When BaSrBi<sub>4</sub>S<sub>12</sub> (C2/m) is calculated with SG4 (remark: doubtful: it includes the strain energy of another functional's geometry), the ΔE<sub>mix</sub> vs. P-31m BaBi<sub>2</sub>S<sub>6</sub> and P-31m SrBi<sub>2</sub>S<sub>6</sub> is 2.632 meV atom⁻¹.